{"compound": "ZnCN2", "space_group": "I-4m2", "system": "temperature: 300, carriers: electrons, doping: 19", "method": "r2SCAN", "mobility of electrons at 300 K by AMSET along the second-best axis [cm²/(V s)]": 23, "share of polar phonons in the pure crystal's scattering of electrons at 300 K [%]": 93, "mobility with 10¹⁹ electrons per cm³ at 300 K by AMSET [cm²/(V s)]": 25, "conductivity with 10¹⁹ electrons per cm³ at 300 K by AMSET [S/cm]": 40, "peak figure of merit with electrons at 300 K for an assumed lattice": 0.09, "electrons' deformation potential [eV]": 3.3}
{"compound": "CdZnGe2O6", "space_group": "R3", "system": "temperature: 300, carriers: electrons, doping: 19", "method": "r2SCAN", "mobility of electrons at 300 K by AMSET along the second-best axis [cm²/(V s)]": 166, "share of polar phonons in the pure crystal's scattering of electrons at 300 K [%]": 82, "mobility with 10¹⁹ electrons per cm³ at 300 K by AMSET [cm²/(V s)]": 160, "conductivity with 10¹⁹ electrons per cm³ at 300 K by AMSET [S/cm]": 257, "peak figure of merit with electrons at 300 K for an assumed lattice": 0.08, "electrons' deformation potential [eV]": 8.1}
{"compound": "Lu₂O₂Se", "space_group": "P3̄m1, #164", "system": "temperature: 300, carriers: electrons, doping: 19", "method": "r2SCAN", "mobility of electrons at 300 K by AMSET along the second-best axis [cm²/(V s)]": 64, "share of polar phonons in the pure crystal's scattering of electrons at 300 K [%]": 100, "rate at which polar phonons scatter electrons in the pure crystal at 300 K [per ps]": 61.3, "mobility with 10¹⁹ electrons per cm³ at 300 K by AMSET [cm²/(V s)]": 77, "conductivity with 10¹⁹ electrons per cm³ at 300 K by AMSET [S/cm]": 124, "peak figure of merit with electrons at 300 K for an assumed lattice": 0.25}
{"compound": "chalcopyrite ZnSiP2", "space_group": "I-42d", "system": "temperature: 300, carriers: electrons, doping: 19", "method": "r2SCAN", "mobility of electrons at 300 K by AMSET along the second-best axis [cm²/(V s)]": 716, "conductivity with 10¹⁹ electrons per cm³ at 300 K by AMSET [S/cm]": 324, "electrons' deformation potential [eV]": 2.5, "electronic permittivity, as AMSET was given it": 9.5}